First-principles data

When the band of the bend of CH bonded to two C and Co (mixed with the C-C stretch of CH bonded to two C and Co; the 3rd highest in wavenumber of 6 such; 2 modes per cell) at the reacting site after the step CoCp(CO)2 → Co(C5H5)(CO)* + CO* on bare Rh(111) (1.0 nm² cell) is calculated with rev-vdW-DF2 (remark: not checked against measurements; the product may have lower forms), the integrated IR absorption intensity per cell, polarised along the surface normal is 0.8 km/mol.